Relaxed structures from a DFT study of these cases:
- a Ge dangling bond (backed by two Ge and one Si) with added Cl near the interface of SiO2 on relaxed Si0.25Ge0.75(001)
- a Ge dangling bond (backed by two Ge and one Si) near the interface of SiO2 on relaxed Si0.25Ge0.75(001)

They can include metastable forms and reference structures, such as a clean host or a free molecule. Learned potentials proposed many of the starting structures, and made any amorphous part.

A periodic cell (ClGe70H3O72Si66), relaxed in r2SCAN:
212
Lattice="11.2212 0 0 0 11.2212 0 0.0683 0.5976 30.4881" pbc="T T T"
O 10.539 5.551 0.049
Si 4.93 10.562 0.024
O 11.106 0.346 0.325
Ge 1.63 7.427 0.423
Ge 6.625 1.066 0.514
Si 6.724 6.333 0.499
O 6.314 7.907 0.532
O 3.446 11.063 0.503
Si 4.785 4.824 0.604
Si 0.933 1.509 0.818
Si 10.074 10.382 0.807
Si 9.606 4.497 0.862
Si 5.543 8.834 1.661
Ge 2.906 5.846 1.801
Si 2.683 0.393 1.882
Ge 5.669 2.982 1.863
Ge 0.1 8.671 1.936
Ge 8.358 0.214 2.042
Ge 11.031 3.079 2.099
Ge 8.27 5.827 2.225
Ge 4.237 7.365 3.216
Ge 4.161 1.655 3.299
Ge 1.445 4.458 3.297
Ge 6.976 9.914 3.324
Ge 9.825 7.317 3.37
Ge 1.522 10.05 3.35
Ge 9.692 1.649 3.515
Ge 6.992 4.274 3.524
Ge 5.562 0.171 4.706
Si 2.813 3.062 4.728
Ge 5.536 5.828 4.726
Ge 11.221 5.833 4.741
Si 2.875 8.659 4.749
Ge 11.214 0.18 4.758
Si 8.427 8.653 4.782
Si 8.4 3.013 4.951
Ge 1.427 1.635 6.115
Si 4.155 4.431 6.135
Ge 7.037 7.208 6.118
Ge 1.435 7.259 6.116
Si 4.208 10.016 6.145
Ge 6.977 1.566 6.185
Si 9.84 4.424 6.178
Si 9.806 10.013 6.153
Ge 2.824 0.193 7.538
Ge 5.562 3.026 7.539
Ge 11.232 3.02 7.548
Ge 2.793 5.811 7.548
Ge 5.614 8.632 7.525
Ge 11.211 8.633 7.546
Ge 8.432 0.17 7.566
Ge 8.437 5.803 7.559
Ge 4.188 1.619 8.996
Ge 9.827 1.606 8.978
Ge 1.42 4.39 8.994
Ge 7.033 4.373 8.978
Ge 4.204 7.228 8.961
Ge 9.808 7.227 8.997
Ge 1.428 10.004 8.987
Ge 7.033 9.988 8.989
Si 2.825 3.023 10.393
Si 8.453 2.996 10.372
Ge 5.59 5.784 10.37
Ge 11.196 5.767 10.396
Si 2.837 8.613 10.379
Si 8.414 8.618 10.387
Ge 5.618 11.41 10.395
Ge 11.226 11.403 10.408
Si 4.222 9.985 11.748
Si 9.793 9.983 11.737
Ge 1.451 1.631 11.792
Ge 7.072 1.62 11.787
Si 9.806 4.347 11.773
Si 4.2 4.388 11.764
Ge 1.439 7.177 11.754
Ge 7.014 7.204 11.764
Ge 8.406 5.738 13.139
Ge 11.17 8.563 13.087
Ge 2.895 11.404 13.149
Ge 11.229 3.023 13.215
Ge 5.643 3.071 13.162
Ge 2.814 5.731 13.205
Ge 5.572 8.589 13.184
Ge 8.473 11.381 13.186
Ge 1.387 9.972 14.421
Ge 9.828 7.093 14.545
Ge 4.335 1.615 14.584
Ge 9.84 1.609 14.64
Ge 4.138 7.193 14.639
Ge 7.078 9.922 14.579
Ge 1.443 4.345 14.731
Ge 6.993 4.468 14.689
Si 8.503 8.522 15.93
Si 2.66 8.602 15.916
Si 8.424 3.023 15.994
Ge 0.084 11.355 15.966
Ge 5.757 11.368 16.001
Si 2.879 2.872 16.06
Ge 11.23 5.818 16.132
Ge 5.561 5.923 16.157
Ge 3.773 10.368 17.039
Si 10.309 9.506 17.099
Si 2.044 0.857 17.154
Si 0.832 7.83 17.25
Si 7.229 1.539 17.35
Si 4.273 4.286 17.399
Si 7.073 7.377 17.449
Ge 9.902 4.206 17.498
H 10.932 3.163 17.959
O 8.442 0.895 18.293
O 7.741 6.259 18.419
O 3.313 5.06 18.531
O 6.527 8.549 18.479
H 3.988 10.002 18.504
Si 5.563 2.65 18.556
O 9.895 9.914 18.644
O 1.879 0.792 18.817
O 1.024 7.698 18.898
O 4.377 1.601 19.008
Si 8.887 5.488 19.259
Si 9.039 11.072 19.382
O 0.907 5.216 19.675
Si 2.944 1.574 19.761
Si 2.394 4.611 19.791
O 9.954 6.598 19.797
O 2.285 3.028 19.889
O 6.266 3.149 19.926
Si 0.337 6.704 19.978
Si 6.695 9.154 19.977
O 7.74 10.381 20.067
O 10.034 0.586 20.454
O 5.25 9.679 20.518
O 8.175 4.806 20.559
Si 6.726 4.23 21.017
O 5.604 5.394 21.046
O 7.195 7.998 21.017
O 3.211 0.988 21.23
O 2.997 5.11 21.192
O 4.01 7.484 21.271
O 0.694 7.181 21.475
Si 4.253 5.952 21.718
Si 4.458 8.961 21.748
Si 10.607 11.431 21.937
O 3.159 9.79 22.201
O 10.081 9.921 22.155
O 0.992 11.413 22.23
O 6.809 3.444 22.414
Si 2.604 11.304 22.417
Si 6.98 7.964 22.628
O 5.572 8.743 22.936
O 9.938 1.214 23.001
Si 0.547 6.91 23.058
O 6.951 6.441 23.16
O 4.269 5.803 23.328
O 11.069 5.486 23.355
O 8.183 8.659 23.409
Si 9.704 9.136 23.506
O 10.797 7.994 23.739
O 1.981 6.997 23.782
O 3.183 0.544 23.863
Si 6.597 3.003 23.952
O 5.235 2.174 24.189
Si 9.369 1.941 24.322
O 7.758 1.954 24.345
O 9.849 3.458 24.264
Si 3.235 6.275 24.486
Si 10.182 4.975 24.607
Si 7.233 5.895 24.667
O 6.648 4.386 24.816
O 8.838 5.845 24.841
O 9.733 10.095 24.77
Si 4.104 1.315 24.964
O 2.774 4.975 25.314
O 3.961 7.337 25.458
O 9.892 1.247 25.691
O 3.133 2.39 25.673
O 6.567 6.957 25.707
O 11.048 5.046 25.964
Si 10.271 10.93 26.004
O 4.734 11.573 26.135
O 0.659 10.781 26.155
Si 3.207 3.836 26.365
Si 5.227 7.54 26.446
O 5.254 9.101 26.892
O 4.672 4.143 26.967
O 9.589 10.328 27.345
Si 4.513 10.48 27.345
O 2.905 10.297 27.45
Si 10.782 4.978 27.547
O 2.234 3.827 27.633
Si 1.457 10.976 27.557
O 5.041 6.641 27.78
O 1.468 1.327 27.886
O 9.252 5.414 27.853
O 11.005 3.471 28.131
Si 5.246 5.072 28.15
O 0.574 6.049 28.239
O 6.798 4.645 28.262
Si 1.252 2.828 28.412
Si 10.275 9.736 28.683
O 0.614 10.211 28.709
O 10.316 8.126 28.78
O 4.992 10.871 28.878
Cl 7.601 1.781 29.007
Si 8.1 5.268 28.965
Si 0.145 7.058 29.437
O 4.496 4.86 29.572
O 7.601 6.702 29.572
O 1.598 2.857 29.984
O 9.482 10.329 29.952
O 8.68 4.4 30.224
H 2.71 9.034 30.364
